Within r2SCAN+rVV10, trigonal BiPbAs in P-3m1 is found to have a density of 9.03 g/cm^3, an energy above the convex hull of competing phases of 14 meV/atom, a cohesive energy (E_coh) of 2.96 eV/atom and a total density of states (TDOS) at EF of 0.174 per eV per atom.
NO2Cl in P21 was studied in optB86b-vdW, where its density equals 1.92 g/cm^3.
Within r2SCAN, Rb2Li2ZrTe4 in Ibam is found to have a density of 4.04 g/cm^3, an energy above the convex hull of competing phases of 5 meV/atom and a cohesive energy (E_coh) of 3.38 eV/atom.
tetragonal CdCsIBr₂ in P4/mmm was studied in r2SCAN+rVV10, where its density equals 4.92 g/cm^3, its energy above the convex hull of competing phases equals 35 meV/atom and its cohesive energy (E_coh) equals 2.65 eV/atom.
Within PBE, hexagonal Ag₅Sr in P6/mmm is found to have a density of 7.77 g/cm^3, an energy above the convex hull of competing phases of -32 meV/atom, a cohesive energy (E_coh) of 2.57 eV/atom and a total density of states (TDOS) at EF of 0.39 per eV per atom. Experiment gives Ag5Sr (P6/mmm) a density of 8.16 g/cm³ (hexagonal).
monoclinic Na₃ScB₂O₆ in P2₁/c was studied in r2SCAN, where its density equals 2.79 g/cm^3, its energy above the convex hull of competing phases equals 9 meV/atom and its cohesive energy (E_coh) equals 5.72 eV/atom.
monoclinic ZrInCl₄F in C2/m was studied in r2SCAN, where its density equals 3.27 g/cm^3, its energy above the convex hull of competing phases equals 23 meV/atom and its cohesive energy (E_coh) equals 4.16 eV/atom.
Within r2SCAN, tetragonal GaIn₄Hg₆ in P4/mmm is found to have a density of 10.35 g/cm^3, an energy above the convex hull of competing phases of 60 meV/atom, a cohesive energy (E_coh) of 1.34 eV/atom and a total density of states (TDOS) at EF of 0.40 per eV per atom.
Within r2SCAN, Li6PCl3 in P-6m2 is found to have a density of 1.63 g/cm^3 and a cohesive energy (E_coh) of 3.18 eV/atom.
Within r2SCAN, tetragonal MoDyO₄ in I4₁/a is found to have a density of 7.21 g/cm^3 and an energy above the convex hull of competing phases of 30 meV/atom.
hexagonal ThSe in P6₃/mmc was studied in r2SCAN, where its density equals 9.68 g/cm^3, its energy above the convex hull of competing phases equals 45 meV/atom, its cohesive energy (E_coh) equals 5.91 eV/atom and its total density of states (TDOS) at EF equals 0.81 per eV per atom. Measurements on ThSe (NaCl type, Fm-3m) find a density of 10.2 g/cm³ (X-ray density, X-ray diffraction).
Within r2SCAN+rVV10, K2LaF5 in P4/mmm is found to have a density of 3.60 g/cm^3 and a cohesive energy (E_coh) of 4.98 eV/atom.
Within r2SCAN, tetragonal CuCsF₄ in I4/mcm is found to have a density of 3.84 g/cm^3 and a cohesive energy (E_coh) of 3.49 eV/atom.
Rb3RhF6 in Fm-3m was studied in r2SCAN+rVV10, where its density equals 4.23 g/cm^3, its energy above the convex hull of competing phases equals 18 meV/atom and its cohesive energy (E_coh) equals 3.98 eV/atom.
Within r2SCAN, orthorhombic AuK₂ in Cmcm is found to have a density of 3.01 g/cm^3, an energy above the convex hull of competing phases of 79 meV/atom, a cohesive energy (E_coh) of 1.87 eV/atom and a total density of states (TDOS) at EF of 0.57 per eV per atom.
tetragonal GaNb₅Sb₂ in I4/mcm was studied in r2SCAN, where its density equals 8.84 g/cm^3, its energy above the convex hull of competing phases equals 9 meV/atom, its cohesive energy (E_coh) equals 5.40 eV/atom and its total density of states (TDOS) at EF equals 0.45 per eV per atom.